DFT results

At the DFT-r2SCAN level, WOs₃Ir₃ in #176 shows a ΔH_f of -0.18 eV/atom. At the r2SCAN+D4 level, Ga₄Sb₃Se₄ in #149 shows a ΔH_f of -0.45 eV/atom. At the DFT-r2SCAN level, MnIrTe in #216 shows a ΔH_f of -0.28 eV/atom. According to DFT-r2SCAN, AcNb₄C₄ in #87 has a ΔH_f of -0.51 eV/atom. According to DFT-r2SCAN, Cd2V2O7 in C2/m has a ΔH_f of -2.18 eV/atom. At the DFT-PBEsol level, Cu2ZnSiSe4 in I-4 shows a ΔH_f of -0.39 eV/atom. According to vdW-DF-cx, Na₂BaBi₃ReO₁₃ in #147 has a ΔH_f of -1.50 eV/atom. According to DFT-r2SCAN, BeGa2SiN4 in I-4 has a ΔH_f of -1.00 eV/atom. At the DFT-r2SCAN level, TiTaS in #59 shows a ΔH_f of -1.01 eV/atom. According to DFT-r2SCAN, Pd12Cu3Ge4 in I-43d has a ΔH_f of -0.29 eV/atom. According to DFT-r2SCAN, Ti₄Ru₃ in #148 has a ΔH_f of -0.71 eV/atom. According to r2SCAN+rVV10, Cs3Al2H3F6 in P63/m has a ΔH_f of -2.48 eV/atom. According to DFT-HSE06, BeAl₂SiAs₄ in #82 has a ΔH_f of -0.44 eV/atom. At the DFT-r2SCAN level, IrSiAsP in #4 shows a ΔH_f of -0.55 eV/atom. According to DFT-r2SCAN, BeZnP4 in P41 has a ΔH_f of -0.34 eV/atom. According to r2SCAN+D4, AgRhP₂O₇ in #14 has a ΔH_f of -1.77 eV/atom.